Computed values

PBE+D3(BJ) gives an atomically thin sheet of ordered BiSbS₁.₅Te₁.₅ in C2/m, #12 (2-layer-thick film) a valence band maximum below the vacuum level of 5.24 eV.
optB88-vdW gives an atomically thin sheet of CdGeCl₆ a valence band maximum below the vacuum level of 7.78 eV.
PBE gives the (001) facet of rock-salt PbSe (slab thickness = 15.2 Å) a valence band maximum below the vacuum level of 4.23 eV.
PBE gives the (100) facet of ordered PdTe₀.₅Se₁.₅ in P2₁, #4 (slab thickness = 6.1 Å) a valence band maximum below the vacuum level of 5.06 eV.
Measurements on GaSe (phase not stated) find an ionisation energy of 5.4 eV. HSE06@PBE predicts that an atomically thin sheet of beta-GaSe (3-layer-thick film) has a valence band maximum below the vacuum level of 5.69 eV.
LDA gives an atomically thin sheet of CdNiCl₄ in C2/m, #12 (2-layer-thick film) a valence band maximum below the vacuum level of 6.50 eV.
When SnO (P4/nmm) is measured, the ionisation energy is 4.65 eV (film, p-type, measured in air, photoelectron spectroscopy in air). HSE06+D3(BJ)-ATM gives an atomically thin sheet of SnO in Pmn2₁, #31 (1 ML) a valence band maximum below the vacuum level of 5.98 eV.
HSE06@PBE predicts that the (100) surface of rutile GeO2 in P42/mnm (6.6 Å film) has a valence band maximum below the vacuum level of 9.82 eV.
r2SCAN predicts that the (010) facet of Mg₂ZnO₃ in Immm, #71 (slab thickness = 8.6 Å) has a valence band maximum below the vacuum level of 5.14 eV.
PBEsol gives the (112̄0) facet of GaBSb₂ in R3m, #160 (slab thickness = 6.1 Å) a valence band maximum below the vacuum level of 3.98 eV.
PBEsol predicts that the (100) facet of ordered Ga₀.₈Al₀.₂P₀.₈As₀.₂ in Imm2, #44 (slab thickness = 5.8 Å) has a valence band maximum below the vacuum level of 5.33 eV.
PBE gives the (001) facet of SrZrO₃ in Pnma, #62 (slab thickness = 5.8 Å) a valence band maximum below the vacuum level of 5.32 eV.